When the adsorbed product of the step O-H* + SiH2I2 → O-SiH2I* + HI on (101) surface of α-cristobalite SiO2 with a single-silanol density of 4.9 nm⁻² (at a coverage of 0.61/nm²) is calculated with r2SCAN on r2SCAN+rVV10 geometries (remark: the product may have lower forms), the vacuum level (VL) shift due to the adsorbate, referenced to the adsorbate-free surface is -0.15 eV.
When the reaction SiHCl(g) + H* → SiH2Cl* (insertion in a surface bond) at a surface Si atom on H-terminated Si(111) (periodic cell with a 1.15 nm² cross section) is calculated with transition-state theory on HSE06-D3(BJ)//r2SCAN+rVV10 with a ωB97M-V cluster correction (remark: not checked against measurements), the log10 k for the surface reaction of the adsorbed reactant (k in s⁻¹, 800 °C) is 12.4 and the log10 k for the surface reaction of the adsorbed reactant (k in s⁻¹, 1000 °C) is 12.4.
We ran transition-state theory on RPBE//r2SCAN+rVV10 on the etch step (*Ge)2(*GeH)Si(OH) + H2O(g) + H2O(g) → (*Ge)2Si(OH)2 + *GeH2 + H2O(g) (H2O breaking the Si-Ge dimer bond, with a second H2O as the proton's relay) on dimerized Si0.5Ge0.5(100)-(2×1) with all dimer atoms singly capped by hydrogen (cleavage of the 2.46 Å bond of the Si initially coordinated by O at 1.66 Å and Ge at 2.39, 2.39 and 2.46 Å, cell area 1.22 nm²) (remark: r2SCAN+rVV10 missed its lab check on barriers; one random arrangement of the alloy) and found that its log₁₀ of the surface reaction rate constant k (s⁻¹) from the adsorbed state at 25 °C is -11.4 and its log₁₀ of the surface reaction rate constant k (s⁻¹) from the adsorbed state at 250 °C is -1.8.
We ran HSE06 on r2SCAN+rVV10 geometries on In-doped zinc-blende AlN (25% of cations replaced) (no applied stress, one SQS realization with cell contents Al36In12N48) (remark: not checked against measurements) and found that its total energy difference with respect to the wurtzite phase is 38.5 meV per formula unit.